Calculated properties

1. orthorhombic Li<sub>2</sub>MgSiS<sub>4</sub> in Aem2: PET-OMat-S (machine-learned potential) speed of sound (shear waves, polycrystal) 2.673 km s⁻¹, Θ<sub>D</sub> (elastic) 322.3 K
2. monoclinic Bi<sub>2</sub>PbO<sub>4</sub> in C2/m: DFT-PBEsol speed of sound (shear waves, polycrystal) 1.571 km s⁻¹, Θ<sub>D</sub> (elastic) 197.9 K
3. hexagonal AgUSi in P6<sub>3</sub>/mmc: DFT-PBEsol speed of sound (shear waves, polycrystal) 2.105 km s⁻¹, Θ<sub>D</sub> (elastic) 267.7 K
4. tetragonal InNi<sub>2</sub>Gd<sub>2</sub> in P4/mbm: DFT-PBEsol speed of sound (shear waves, polycrystal) 1.993 km s⁻¹, Θ<sub>D</sub> (elastic) 246.8 K
5. CrPt2Ga in P4/mmm: DFT-PBEsol speed of sound (shear waves, polycrystal) 2.471 km s⁻¹, Θ<sub>D</sub> (elastic) 337.8 K
6. Mg10N4SeS3 in P1: DFT-r2SCAN speed of sound (shear waves, polycrystal) 3.962 km s⁻¹, Θ<sub>D</sub> (elastic) 531.4 K
7. MoCu3S4 in Imm2: SevenNet-0 (machine-learned potential) speed of sound (shear waves, polycrystal) 1.729 km s⁻¹, Θ<sub>D</sub> (elastic) 213.0 K
8. orthorhombic NiRuMo<sub>2</sub>Si<sub>2</sub> in Ima2: MACE-MPA-0 (machine-learned potential) speed of sound (shear waves, polycrystal) 2.859 km s⁻¹, Θ<sub>D</sub> (elastic) 384.1 K
9. NaBiTi2O6 in P4mm: HISS speed of sound (shear waves, polycrystal) 2.622 km s⁻¹, Θ<sub>D</sub> (elastic) 374.0 K
10. orthorhombic SnLaO<sub>2</sub>Br in Fmm2: MACE-MPA-0 (machine-learned potential) speed of sound (shear waves, polycrystal) 2.233 km s⁻¹, Θ<sub>D</sub> (elastic) 270.2 K
11. orthorhombic Sc<sub>3</sub>InN<sub>4</sub> in Imm2: DFT-PBEsol speed of sound (shear waves, polycrystal) 3.700 km s⁻¹, Θ<sub>D</sub> (elastic) 518.0 K
12. face-centered cubic Ti: DFT-r2SCAN speed of sound (shear waves, polycrystal) 2.930 km s⁻¹, Θ<sub>D</sub> (elastic) 378.4 K [expt.: Ti (P63/mmc): transverse speed of sound 3125 m/s (298 K); Ti (α, A3, P63/mmc): Debye temperature 415 K]